At the r²SCAN+D4 level, K3Na2AuO2Te [P-4m2] (+2% biaxial strain in the (001) plane) shows an electron effective mass m* of 1.02 mₑ. According to DFT-LDA, sodium niobium oxide (NaNbO₃) [P4mm, tetragonal] (under +5.4% shear between [001] and [110]) has an electron effective mass m* of 0.46 mₑ. According to rVV10, C₃H₃BrN₂S₃ [P2₁/m, monoclinic] (biaxially strained by -1.5% in the (001) plane) (remark: doubtful) has an electron effective mass m* of 3.65 mₑ. At the DFT-LDA level, PNO2Br6 [C2/m] (remark: doubtful) shows an electron effective mass m* of 5.15 mₑ. According to HSE06 hybrid DFT, CuAg₂PO₄ [P1, triclinic] (uniaxially strained by +0.8% along [001]) has an electron effective mass m* of 0.64 mₑ. According to HSE06 hybrid DFT, Ga₂CaSe₂Te₂ [Cccm, orthorhombic] has an electron effective mass m* of 0.33 mₑ. At the r2SCAN meta-GGA level, aluminum gallium niobium oxide (AlGaNb₂O₈) [Cm, monoclinic] (uniaxial strain ∥ [001]: +1%, transverse dimensions constant) (remark: doubtful: a control may not isolate what it is meant to, or may not be quite as described) shows an electron effective mass m* of 1.52 mₑ. According to HSE06 hybrid DFT, AuIF₆ [R3̄, rhombohedral] (remark: doubtful) has an electron effective mass m* of 0.56 mₑ.